DFT results

Task: estimate the GGA-PBEsol result for the (110) facet of tetragonal La5Ag4Sn (space group P4/mmm) (10.5 Å thick film).
Answer: surface energy 0.8 J/m²

Task: estimate the HSE06 result for cubic PtSbSe (space group P213).
Answer: calculated band gap 0.0 eV

Q: What does HISS give for the (100) surface of GaB4As5 (space group Imm2) (5.2 Å film)?
A: The calculated smallest direct gap is 0.857 eV.

Q: What does GGA-PBEsol give for the (100) facet of tetragonal Ag2Zn2Sn (space group P4/mbm) (11.7 Å thick film)?
A: The mean distance to the nearest neighbour is 2.706 Å, the distance between the film's outermost nuclei is 10.26 Å and the shortest distance between two atoms is 2.506 Å.